Computed values

an extra Zr atom in amorphous Ti42Si8N50, relaxed from the largest voids, mean over sites by RPBE on r2SCAN geometries (remark: not checked against measurements; a learned potential made the glass) → incorporation energy with respect to bulk Zr -1.29 eV
initially bare hexagonal La₂O₃(0001) after adsorption of 1.7 HCl per nm², 1.20 nm² supercell by r2SCAN+rVV10 (remark: from a provisional projection) → ICOHP(Cl-La), mean for added Cl bonded to 3 La -1.91 eV, mean BO(Cl–La) by ICOBI, added Cl bonded to 3 La 0.30
α-cristobalite SiO₂(101) surface with 4.9 single silanol groups per nm², band of the O-H stretch of hydrogen-bonded OH bonded to Si (one mode per cell) at the reacting site before the step O-HfCl3* + NH3 → O-HfCl2(NH2)* + HCl (earlier: HfCl4 binds at O-H and loses Cl as HCl), 1.6 nm² surface cell by DFT (PBEsol) → mean bond distance of the stretching bonds 0.985 Å
C(100)-(2×1) diamond surface bearing two H per surface dimer, one on each atom, etch step (*C)2(*CH)CH + HCl(g) → (*C)2(*CH)CCl + H2(g) (HCl replacing H), cell area 1.01 nm² by transition-state theory on HSE06-D3(BJ)//r2SCAN+rVV10 (remark: r2SCAN+rVV10 missed its lab check on barriers) → log10 reaction rate (s⁻¹ per free site, from gas, 1 Torr, 25 °C) -49.9, log10 reaction rate (s⁻¹ per free site, from gas, 1 Torr, 250 °C) -26.6, log10 reaction rate (s⁻¹ per free site, from gas, 1 Torr, 600 °C) -13.9, log₁₀[k(25 °C)/s⁻¹] for reaction from the adsorbed complex -44.0, log₁₀[k(250 °C)/s⁻¹] for reaction from the adsorbed complex -19.8